Calculated properties

[PBEsol on r²SCAN+rVV10 geometries] wurtzite AlN, 180° DW, (213̄0) wall plane, V_N at the wall, an IDB* broken by a kink at every 2.5 cells, which steps forward by shifting these kinks along, carrying one defect of charge +3 on every 82 Å² of wall (remark: not checked against measurements; one structure has almost no gap; uncorrected for its images' field, which can attract the wall): binding energy to the wall (positive if they attract) = 0.501 eV, size of its energy difference between the two domains = 0.000 eV
[ωB97X-D3(BJ)] gas-phase transition state leading from IrCl(CO)₂ and NH₃ to the oxidative-addition product IrH(NH₂)Cl(CO)₂, singlet PES: magnitude of the imaginary frequency = 1044 cm-1, total Hirshfeld charge on the first reactant's atoms = -0.03 e
[ωB97M-V/SMD//B3LYP-D4] aqueous-phase reaction of HF with the borosilicate glass cluster model Si(OH)₃-OB(OH)₃⁻ that breaks the Si–O bond, 3 added explicit waters, c(etchant) = 1 mol/L, associative path instead of the lowest path located (remark: this method missed its lab check): Gibbs energy barrier at 25 °C (largest rise from the reactants or any minimum reached first) = 63.8 kJ/mol
[HSE06 ΔSCF on r²SCAN+rVV10 geometries] OH-terminated α-cristobalite SiO₂(101) bearing 4.9 single Si–OH groups per square nanometer, surface O atom (bonded to H and Si, and to Ti of the adsorbate; level with the adsorbate-free surface's top heavy atom) beside intact adsorbed TiI4, θ = 0.61 nm⁻² (remark: its lab check passed, but had no case like this): core-level O 1s binding energy (from the vacuum level of the adsorbate-free surface, calibrated to one measured line) = 538.85 eV, core-level O 1s binding-energy shift (relative to the substrate's own line) = 0.90 eV
[PBEsol on rescaled r²SCAN geometries] copper dialuminide [I4/mcm], freestanding (110) thin film (t = 2.83 nm), 27-atomic-layer slab, Al-terminated on both sides, unrelaxed spacing of 0.77 Å to the subsurface Cu layer: density of states at the Fermi level = 0.363 states/(eV atom)
[DFT-r2SCAN] tantalum disilicide [P6₂22], hafnium on the tantalum sublattice at the (0001) stacking fault, fault vector 1/6[21̄1̄0] (remark: not checked against measurements): segregation energy (on the site nearest the fault plane, negative if bound) = 0.019 eV, change in the fault energy per 1% of sites (estimated for a dilute random solution) = 2.6 mJ/m²
[DFT-PBEsol] Mo_3 cluster adsorbed on Ti(0001) (remark: the slab's magnetism may be an artefact; the same calculation in r2SCAN+rVV10 missed its lab check; reactions weren't searched for, so a lower one may exist): energy of a form that breaks surface bonds, relative to the lowest intact form = -0.86 eV
[harmonic transition-state theory on rev-vdW-DF2] elementary step CH₂C* + * → CHC* + H* on Cu(111) (remark: this method missed its lab check on barriers): log10 of the forward rate constant in s⁻¹ (200 °C) = 1.8, log10 of the forward rate constant in s⁻¹ (300 °C) = 3.7, log10 of the forward rate constant in s⁻¹ (400 °C) = 5.1, log10 of the backward rate constant in s⁻¹ (300 °C, per site at unit coverages) = 6.1